PET-MAD-S 1.6 (machine-learned potential) run on LiSbSe₂ (space group R3̄m, rhombohedral) (remark: without LO-TO splitting) finished: highest phonon wavenumber at q = 0 (without LO–TO splitting) = 245 cm^-1